Computed values

compound, symmetry, case, expt., functional, remark, surface energy γ [J/m2]
hexagonal SrGaAl(11-20) slab, P-6m2, film thickness 6.6 Å, -, DFT-PBEsol, -, 1.04
rhombohedral InCu3O2(0001) slab, R-3m, film thickness 13.1 Å, -, PBE+U, doubtful: it includes the strain energy of another functional's geometry, 0.18
vacancy-ordered double perovskite rubidium hexachlorotellurate(111) slab, -, film thickness 18.3 Å, -, SevenNet-l3i5 (machine-learned potential), -, 0.03
breithauptite (nickel antimonide), -, "(10-10) surface plane, film thickness 10.2 Å", -, DFT-r2SCAN, doubtful: it includes the strain energy of another functional's geometry, 0.91
TiTaCo2Si2, Pmn21, "(100) surface, 3.6 Å film", -, PET-OMat-S (machine-learned potential), -, 2.18
bronze-phase titanium dioxide(100) slab, -, film thickness 11.5 Å, "TiO2 (rutile, P42/mnm): mean surface energy 2.2 J/m² (calorimetry)", PBEsol+U, doubtful: it includes the strain energy of another functional's geometry, 0.94
pyrite-type palladium diantimonide(001) slab, -, film thickness 9.7 Å, -, AM05, doubtful: it includes the strain energy of another functional's geometry, 0.65
α-HAlO2(010) slab, -, film thickness 4.3 Å, "HAlO2 (boehmite, Cmcm): mean surface energy 0.5 J/m² (surface enthalpy)", PET-MAD-S 1.6 (machine-learned potential), -, 1.81
cubic W3Ni(111) slab, Pm-3m, film thickness 11.2 Å, -, optB88-vdW, doubtful: it includes the strain energy of another functional's geometry, 2.92
trigonal InAlPSb(11-20) slab, P3m1, film thickness 4.2 Å, -, PET-OMat-S (machine-learned potential), -, 0.41
trigonal Ga2BAs3(11-20) slab, P3m1, film thickness 5.8 Å, -, PBE+D3(BJ), doubtful: it includes the strain energy of another functional's geometry, 0.77
CaMg, Cmmm, "(100) surface, 3.9 Å film", -, PBE+D3, doubtful: it includes the strain energy of another functional's geometry, 0.68
trigonal MgCdAsCl(11-20) slab, P3m1, film thickness 6.6 Å, -, DFT-r2SCAN, -, 0.33
trigonal In3P2Sb(11-20) slab, P3m1, film thickness 8.6 Å, -, revPBE, doubtful: it includes the strain energy of another functional's geometry, 0.34
Ni3Sn, Pmmn, "(100) surface, 6.4 Å film", -, DFT-PBE, -, 1.39
hexagonal CrMoN2(10-10) slab, P63/mmc, film thickness 7.2 Å, -, PET-OMat-S (machine-learned potential), -, 1.81
rhombohedral IGZO(11-20) slab, R3m, film thickness 4.9 Å, -, MACE-MPA-0 (machine-learned potential), -, 1.09
rhombohedral GaAlO3(0001) slab, R-3, film thickness 13.3 Å, -, DFT-PBEsol, -, 1.12
SrF2, Pnma, "(010) surface, 3.8 Å film", "SrF2 (fluorite, Fm-3m): surface energy 0.26 J/m² (controlled cleavage)", PET-MAD-S 1.6+D3(BJ) (machine-learned potential), -, 0.65
NiRu, P4/mmm, "(110) surface, 9.0 Å film", -, DFT-r2SCAN, -, 2.81
InGa3As3Sb, Cm, "(010) surface, 10.4 Å film", -, WC, doubtful: it includes the strain energy of another functional's geometry, 0.55
orthorhombic Nb2MoSi6(001) slab, C222, film thickness 13.1 Å, -, PET-OMat-S (machine-learned potential), -, 1.83
epsilon-Ag3Sn(001) slab, Pmmn, film thickness 15.8 Å, -, optB88-vdW, -, 0.83
tetragonal thorium oxysulfide(100) slab, P4/nmm, film thickness 7.9 Å, -, DFT-r2SCAN, -, 1.11